formula	space group	method	remark	bulk/shear modulus ratio	P-wave velocity VP [km/s]	transverse sound velocity [km/s]	Debye sound velocity vD [km/s]	Debye temperature TD [K]	theoretical minimum κL [W/mK]
AgZnInSe3	Cm	r2SCAN+rVV10	-	3.41	3.78	1.74	1.96	197	0.46
RbMnSe₂	I-4m2, tetragonal	r2SCAN+rVV10	metallic, and in good metals electrons carry most of the heat	2.18	3.43	1.83	2.05	202	0.43